First-principles data

Formula	Symmetry	System	Method	Remark	Result
AlTaO4	Pc	-	MACE-MPA-0 (machine-learned potential)	doubtful: it relaxed to a cell whose proportions differ from the given one's by over 8%	heat of formation -3.1 eV atom⁻¹
VTaNbC3	P3m1	-	MACE-MPA-0 (machine-learned potential)	-	bulk modulus B 317 GPa
In₆Sb₅N	P31m	-	r²SCAN	-	heat of formation -0.1 eV atom⁻¹
PdNb₂S₃Se₃	-	freestanding sheet, +2.4% biaxial strain in its plane	r²SCAN	-	electronic density of states near the Fermi level (within about 0.2 eV) 0.154 states/eV per atom; E_strained − E_unstrained 12.87 meV atom⁻¹; average in-plane stress σ2D (+ tensile, − compressive) 2.451 N/m